Within HSE, MgBe3S4 [Pmn21] is found to have a calculated direct band gap of 5.12 eV, a density of 2.31 g/cm^3 and an energy above the convex hull of competing phases of 53 meV atom⁻¹.

LaNi2 [P6/mmm] was studied in r²SCAN, where its bulk modulus K equals 92 GPa.

A H interstitial defect in CaSc₂Se₄ [P2/m] was studied in the study of a defect (r2SCAN+rVV10, against HSE06's band edges), where its defect formation energy at mid-gap under the most favorable growth conditions equals 1.26 eV.

GeMoS₂Cl₄ [P312] was studied in HSE, where its calculated direct band gap equals 2.17 eV and its calculated band gap including spin-orbit coupling equals 2.07 eV.

NaNbO2 [P63/mmc] was studied in G₀W₀@r2SCAN (with r2SCAN's spin-orbit coupling added), where its minimum vertical band gap from one-shot GW with spin-orbit coupling equals 2.39 eV and its calculated offset of the smallest direct gap above the band gap in G0W0 with SOC equals 0.06 eV.

Within r²SCAN, a (1 3 0)-oriented surface of Ti₂GeSi₃ [C2] (remark: on the TiGeSi side of (130), O next to Ti, H to Si) is found to have an EFS(H₂O dissociation, adjacent fragments, r²SCAN) of -1.62 eV.

Within r2SCAN+rVV10, Li2MgSnSe4 [P212121] is found to have a cell volume per atom of 26.1 Å³/atom.

A (1 0 0)-oriented surface of Na₃TaSe₄ [P4̄2₁c] was studied in r2SCAN+rVV10, where its E_surf equals 0.32 J m-2.

Within r2SCAN+rVV10, Li₂Ag₄Mg₃Cd₃F₁₈ [P4/mbm] is found to have a cell volume per atom of 11.8 Å³/atom.

Within r²SCAN, a (101̄1)-oriented surface of CrSn₃Ge₃Te₇ [R3] (remark: perhaps lowered by a distortion) is found to have an E_surf of 0.22 J m-2.

CsRb(SH)(SeH) [Pm] was studied in HSE, where its calculated bandgap energy equals 3.85 eV.

Fe₃Co₅ [Cmmm] was studied in r²SCAN, where its magnetization M equals 2.28 Bohr magnetons per atom.

calcite-type InBO₃ was studied in r2SCANh, where its E_form equals -2.31 eV atom⁻¹.

Within r²SCAN, a (1 1 0)-oriented surface of Ni₂PtCu₂Al₅ [P4/mmm] (remark: on (110), nearest to Ni) is found to have a ΔE‡_diss from H₂(g) (r²SCAN) of 0.19 eV.

Within r2SCAN+U, the neutral O vacancy in SrLaScTiO₆ [Pc] (O-rich conditions) is found to have a defect formation energy of 6.64 eV.

Within r2SCAN with independent particles and HSE06's gap, Ag₅CuV₂O₈ [P1] (gap: HSE06, wavelength: 589, thickness: 500) is found to have a polarization-dependent absorption edge shift of 0.12 eV, an abs. coeff. (589 nm) of 0.00 per μm, a photovoltaic efficiency limit for an absorber thickness of 500 nm of 13.0 % and an ion-clamped dielectric constant within the independent-particle approximation (IPA) of 5.87.